First-principles data

Q: What does rev-vdW-DF2 give for the reaction of adsorbed SiN(CH3)2 with adsorbed H to give adsorbed HN(CH3)2 and adsorbed Si on the Si-terminated (10-12) surface of TaSi2 (remark: the saddle is only one stage's, and another may be higher; DFT didn't follow the whole path)?
A: The transition-state N–Si bond length for the bond being broken is 3.06 Å, the length of the forming N-H bond in the transition state is 1.03 Å, the magnitude of the TS imaginary frequency with the slab atoms held fixed is 70 cm⁻¹, the Bader charge on the adsorbate in the transition state (net) is -0.01 e and the ΔZPE‡ (forward) is 0.10 eV.